Compound, Space group, Case, Theory, Remark, Result
rutile GeO2, P4_2/mnm, "rhodium on the germanium site (Rh_{Ge}), charge 0, spin 1/2, about D2h symmetry, nucleus: Ge with 6 O at 1.86 to 1.92 Å, 2.9 Å from the atom with the most spin, mean of 2 alike", HSE06, -, quadrupole coupling eQVzz/h of ⁷³Ge -22.2 MHz; field-gradient asymmetry η 0.83; net spin on the atom (in its Voronoi cell) -0.001 electrons; net s spin on the atom (in its PAW sphere) -0.001 electrons; net p spin on the atom (in its PAW sphere) -0.001 electrons
2H-AlN, -, "complex of germanium on the aluminum site and magnesium on the aluminum site (Ge_{Al}–Mg_{Al}), charge -1, spin 1/2, about C1 symmetry, nucleus: Ge with 4 N at 1.90 to 2.00 Å, part of the defect and with the most spin", HSE06, this charge is never the stable one, quadrupole coupling eQVzz/h of ⁷³Ge 42.9 MHz; field-gradient asymmetry η 0.28; net spin on the atom (in its Voronoi cell) 0.279 electrons; net s spin on the atom (in its PAW sphere) 0.136 electrons; net p spin on the atom (in its PAW sphere) 0.047 electrons; net d spin on the atom (in its PAW sphere) 0.012 electrons